crystal; case; functional; remark; result
wurtzite GaN with Zn on 16.7% of the cation sites and Ti on 16.7% of the cation sites; (0001) film at +2% biaxial strain, one quasi-random Ga32Zn8Ti8N48 cell, single domain; GGA-PBEsol; not checked against measurements; "C11 273 GPa; C12 109 GPa; C13 100 GPa; C33 263 GPa; C44 78 GPa"
ferroelectric Pca21-phase ZrO2 with uncompensated V_O (1.56% of O sites); monodomain (111) film under 0% biaxial epitaxial strain, Zr32O63 cell, long axis along 1, polarization (relative to fluorite) along 3; GGA-PBEsol; not checked against measurements; "C11 366 GPa; C22 368 GPa; C33 345 GPa; C23 121 GPa; C13 112 GPa; C12 148 GPa"
w-Al0.67Sc0.33N:(Be,O) with Be substituting 8.33% of cations and O substituting 8.33% of anions; zero stress, one Al28Sc16Be4N44O4 special quasirandom structure (SQS), single-domain; r²SCAN; not checked against measurements; "C11 279 GPa; C12 131 GPa; C13 113 GPa; C33 199 GPa; C44 95 GPa"
polar o-ZrO2 with 12.5% of the cations replaced by Ce; (111)-oriented film, ε = +2% (biaxial), one Zr28Ce4O64 special quasirandom structure, monodomain, x1 along the long cell axis, x3 along P referenced to fluorite; r²SCAN; not checked against measurements; "C11 241 GPa; C22 352 GPa; C33 354 GPa; C23 115 GPa; C13 67 GPa; C12 87 GPa"
polar orthorhombic (Pca21) Hf0.5Zr0.5O2 with Ga on 12.5% of the cation sites and compensating vacancies on 3.12% of the O sites; σ = 0, Hf14Zr14Ga4O62 SQS (one configuration), monodomain, direction 1 = longest axis, direction 3 = +P defined from the fluorite structure; DFT-LDA; not checked against measurements; "C11 337 GPa; C22 366 GPa; C33 370 GPa; C23 128 GPa; C13 108 GPa; C12 136 GPa"
wurtzite-type GaN with magnesium substituted on 16.7% and titanium on 16.7% of the cation sites; (0001) film, -2% epitaxial strain, one Ga32Mg8Ti8N48 SQS supercell, single-domain state; r²SCAN+rVV10; not checked against measurements; "C11 328 GPa; C12 155 GPa; C13 118 GPa; C33 337 GPa; C44 74 GPa"
wurtzite-structure ZnO; stress-free, single domain; GGA-PBEsol; -; "C11 203 GPa; C12 124 GPa; C13 110 GPa; C33 217 GPa; C44 36 GPa"
polar orthorhombic (Pca21) HfO2 with Al on 6.25% of the cation sites and compensating vacancies on 1.56% of the O sites; (111)-oriented film, ε = -1% (biaxial), one Hf30Al2O63 special quasirandom structure, monodomain, x1 along the long cell axis, x3 along P referenced to fluorite; r²SCAN+rVV10; not checked against measurements; "C11 370 GPa; C22 416 GPa; C33 417 GPa; C23 140 GPa; C13 115 GPa; C12 147 GPa"
wurtzite AlN with Mg on 8.33% of the cation sites and Zr on 8.33% of the cation sites; (0001) film at +1% biaxial strain, one quasi-random Al40Mg4Zr4N48 cell, single domain; DFT-LDA; not checked against measurements; "C11 332 GPa; C12 135 GPa; C13 120 GPa; C33 259 GPa; C44 108 GPa"
wz-AlN with a cation-site La concentration of 33.3%; (0001) film, +2% epitaxial strain, one Al32La16N48 SQS supercell, single-domain state; r²SCAN; not checked against measurements; "C11 172 GPa; C12 94 GPa; C13 96 GPa; C33 225 GPa; C44 50 GPa"
wurtzite-type GaN substituted with zinc on 12.5% of the cation sites and compensating nitrogen vacancies on 4.17% of the nitrogen sites; zero stress, one Ga42Zn6N46 special quasirandom structure (SQS), single-domain; GGA-PBEsol; not checked against measurements; "C11 295 GPa; C12 115 GPa; C13 87 GPa; C33 328 GPa; C44 76 GPa"
wz-Al0.83Sc0.17N with a cation-site In concentration of 4.17%; zero stress, one Al38Sc8In2N48 special quasirandom structure (SQS), single-domain; GGA-PBEsol; not checked against measurements; "C11 320 GPa; C12 139 GPa; C13 122 GPa; C33 266 GPa; C44 96 GPa"
polar orthorhombic (Pca21) ZrO2 with Sr on 6.25% of the cation sites and compensating vacancies on 3.12% of the O sites; (001)-oriented film, ε = -2% (biaxial), one Zr30Sr2O62 special quasirandom structure, monodomain, x1 along the long cell axis, x3 along P referenced to fluorite; r²SCAN+rVV10; not checked against measurements; "C11 388 GPa; C22 323 GPa; C33 362 GPa; C23 126 GPa; C13 129 GPa; C12 172 GPa"
polar orthorhombic (Pca21) HfO2 with Mg on 6.25% of the cation sites and Ta on 12.5% of the cation sites; stress-free, one quasi-random Hf26Ta4Mg2O64 cell, single domain, axis 1 the long one and 3 along the polarization as counted from fluorite; DFT-LDA; not checked against measurements; "C11 401 GPa; C22 401 GPa; C33 390 GPa; C23 132 GPa; C13 120 GPa; C12 158 GPa"
polar orthorhombic (Pca21) Hf0.5Zr0.5O2 with Al on 6.25% of the cation sites, Gd on 6.25% of the cation sites and compensating vacancies on 3.12% of the O sites; stress-free, one quasi-random Hf14Zr14Al2Gd2O62 cell, single domain, axis 1 the long one and 3 along the polarization as counted from fluorite; GGA-PBEsol; not checked against measurements; "C11 315 GPa; C22 365 GPa; C33 345 GPa; C23 126 GPa; C13 114 GPa; C12 140 GPa"
polar orthorhombic (Pca21) HfO2 with Y on 6.25% of the cation sites and compensating vacancies on 1.56% of the O sites; (001)-oriented film, ε = 0% (biaxial), one Hf30Y2O63 special quasirandom structure, monodomain, x1 along the long cell axis, x3 along P referenced to fluorite; DFT-LDA; not checked against measurements; "C11 407 GPa; C22 400 GPa; C33 391 GPa; C23 137 GPa; C13 134 GPa; C12 167 GPa"
polar orthorhombic (Pca21) Hf0.5Zr0.5O2 with Sm on 12.5% of the cation sites and compensating vacancies on 3.12% of the O sites; σ = 0, Hf14Zr14Sm4O62 SQS (one configuration), monodomain, direction 1 = longest axis, direction 3 = +P defined from the fluorite structure; r²SCAN; "not checked against measurements; the polar phase is strongly distorted"; "C11 307 GPa; C22 400 GPa; C33 380 GPa; C23 133 GPa; C13 89 GPa; C12 119 GPa"
wz-AlN with a cation-site B concentration of 2.08%; zero stress, one Al47BN48 special quasirandom structure (SQS), single-domain; HSE; not checked against measurements; "C11 411 GPa; C12 142 GPa; C13 111 GPa; C33 385 GPa; C44 124 GPa"
polar orthorhombic (Pca21) HfO2 with Ti on 12.5% of the cation sites; (001) film at -2% biaxial strain, one quasi-random Hf28Ti4O64 cell, single domain, axis 1 the long one and 3 along the polarization as counted from fluorite; GGA-PBEsol; not checked against measurements; "C11 448 GPa; C22 402 GPa; C33 413 GPa; C23 150 GPa; C13 136 GPa; C12 192 GPa"
GaN (wurtzite), Sc content 41.7% of all cation sites, adjacent basal planes filled in turn by Sc; fully relaxed Ga28Sc20N48 supercell, single-domain; GGA-PBEsol; not checked against measurements; "C11 267 GPa; C12 119 GPa; C13 115 GPa; C33 251 GPa; C44 57 GPa"
wurtzite-structure AlN; (0001) film strained biaxially by -1%, no domain walls; GGA-PBEsol; not checked against measurements; "C11 396 GPa; C12 151 GPa; C13 108 GPa; C33 383 GPa; C44 107 GPa"
polar orthorhombic (Pca21) HfO2 with La on 12.5% of the cation sites and compensating vacancies on 3.12% of the O sites; σ = 0, Hf28La4O62 SQS (one configuration), monodomain, direction 1 = longest axis, direction 3 = +P defined from the fluorite structure; HSE; "not checked against measurements; the polar phase is strongly distorted"; "C11 278 GPa; C22 359 GPa; C33 354 GPa; C23 128 GPa; C13 108 GPa; C12 104 GPa"
wz-GaN with a cation-site Sb concentration of 25%; zero stress, one Ga36Sb12N48 special quasirandom structure (SQS), single-domain; DFT-LDA; "not checked against measurements; the gap is narrow, which makes responses unsure"; "C11 234 GPa; C12 111 GPa; C13 106 GPa; C33 280 GPa; C44 70 GPa"
wurtzite ZnO with Ca on 25% of the cation sites; stress-free, one quasi-random Zn36Ca12O48 cell, single domain; r²SCAN; not checked against measurements; "C11 172 GPa; C12 113 GPa; C13 100 GPa; C33 136 GPa; C44 35 GPa"